Computed values

zinc-blende-type Al$_{0.67}$Sc$_{0.33}$N alloyed with Gd at a cation fraction of 8.33% (no applied stress, one SQS realization with cell contents Al$_{28}$Sc$_{16}$Gd$_{4}$N$_{48}$) was studied in r²SCAN+rVV10, where its volume per cation equals 24.44 Å^3.
Within rev-vdW-DF2 on r²SCAN+rVV10 geometries, the reaction B-O + HF → B-F + H-O of one molecule with one B-O bond in borosilicate glass with four B to 15 Si (modelled as Si30B8O72) (at one 1.38 Å bond picked for a low product, with the attacked B bonded to 3 O, and the leaving O to 2 B at an angle of 130° to the bond) (remark: not checked against measurements; the glass is a bond-switching model) is found to have an energy of the pre-reaction complex relative to the gas-phase molecule and the bare glass of -0.34 eV.
An O atom (bonded to 1 In and 3 Zn at 1.91 to 2.13 Å) in a-InGaZnO$_{4}$ (undefected host, quenched structure no. 1) was studied in HSE06 on r²SCAN geometries (remark: such values missed their lab check; a learned potential made the glass), where its ¹⁷O NMR quadrupolar coupling parameter C_Q equals -1.23 MHz.
gaseous Rh(Me-amd)(CO) (name: carbonyl(N,N'-dimethylacetamidinato)rhodium) was studied in r²SCAN-D4//ωB97X-D3(BJ) (remark: not checked against measurements; lacks the spin-orbit correction), where its VDE (anion) equals 1.80 eV.
Within CCSD(T)//ωB97X-D3(BJ), the gas-phase ligand-exchange reaction Rh(CH$_{2}$CHCH$_{2}$)(CO)$_{2}$ + SiH$_{3}$N(CH$_{3}$)$_{2}$ → Rh(N(CH$_{3}$)$_{2}$)(CO)$_{2}$ + SiH$_{3}$CH$_{2}$CHCH$_{2}$ (remark: not checked against measurements) is found to have a ΔH$_{rxn}$ at 298 K of 139.1 kJ mol⁻¹.
a regular B-N bond near the interface of h-BN on monolayer MoS2 (1.8 Å into the h-BN from interface 1, total charge 0, reaction: among the atoms of B-N + H2, a step that breaks H-H and forms B-H and N-H) was studied in RPBE (remark: one path at one site in one model; a more direct path may be much lower; an end point may not be fully relaxed; may include a change elsewhere in the stack; not checked against measurements), where its E$_{TS}$ relative to neutral site + H$_{2}$(g) equals 3.06 eV.
Within detailed balance with unit sticking on rev-vdW-DF2, CH$_{3}$C(CH$_{3}$)O on the (0001) surface of ruthenium (remark: this method missed its lab check on binding energies) is found to have a log10 k$_{des}$ (s⁻¹) at 200 °C of 7.0, a log10 k$_{des}$ (s⁻¹) at 300 °C of 8.9 and a log10 k$_{des}$ (s⁻¹) at 400 °C of 10.3.
Within r²SCAN+rVV10//rev-vdW-DF2, an atomic Cl adlayer on Si-terminated TiSi(210) (b < c < a) (slab cell with a surface area of 0.97 nm²) (remark: not checked against measurements) is found to have an average formation energy per adsorbed species at 8.2 per square nanometre, relative to Cl$_{2}$ in the gas phase of -2.11 eV and an average formation energy per adsorbed species at 10.3 per square nanometre, relative to Cl$_{2}$ in the gas phase of -1.86 eV.